With rVV10, we obtain for rhombohedral Cd<sub>3</sub>InAlS<sub>6</sub> (R3m, rhombohedral) (remark: without LO-TO splitting) a top zone-centre optical mode of 357 1/cm.
Calculations on tetragonal AgGa<sub>2</sub>BiSe<sub>2</sub> (I-4m2, tetragonal) with HLE17 yield a N(E) within ~0.2 eV of E<sub>F</sub> of 0.075 states/eV per atom.